[HSE06] polar orthorhombic hafnium oxide (Pca21, No. 29), defect pair of a strontium dopant on a hafnium site and a fluorine dopant on an oxygen site (Sr_{Hf}–F_{O}), charge 0, spin 1/2, on the O site with 3 Hf at a mean 2.10 Å, about C1 symmetry, nucleus: Sr with 7 O at 2.31 to 3.04 Å and 1 F at 2.44 Å, part of the defect, 2.33 Å from the atom with the most spin (remark: this charge is never the stable one; the electron may be partly the host's own): ⁸⁷Sr quadrupole coupling e²Qq/h = -72.2 MHz, asymmetry parameter of the electric-field-gradient (EFG) tensor = 0.01, integrated spin magnetization in the atom's Voronoi volume = 0.022 electrons, net s-electron spin within the atom's projector augmented-wave sphere = 0.007 electrons, p-orbital spin population in the atom's PAW sphere = 0.013 electrons, d-projected spin magnetization within the atom's PAW sphere = 0.014 electrons